Calculated properties

Calculations on a Zn atom (bonded to 4 O; 2.52 Å from the defect) at interstitial H (charge -1; as a hydroxyl; nearest metals Ga at 2.4 Å, Zn at 2.5 Å, Ga at 3.1 Å, Ga at 3.6 Å and Zn at 3.6 Å) in amorphous InGaZnO₄ with a low mass density of 5.24 g cm⁻³ with DFT (r2SCAN) (remark: not checked against measurements; a learned potential made the glass; it may ionize in a larger cell; metals trap two of the electrons, and in HSE06 such forms are almost never as stable as charge +1; includes a lasting rearrangement of the glass; without the cell's charged background, about 0.2 eV higher per unit of positive charge; with the core hole its sign may differ) yield an initial-state Zn 1s core-level shift (CLS) from the mean Zn binding energy in the defect-free film of -0.19 eV and an initial-state Zn 1s core-level shift (CLS) from the same atom's binding energy in the pristine structure of 0.03 eV.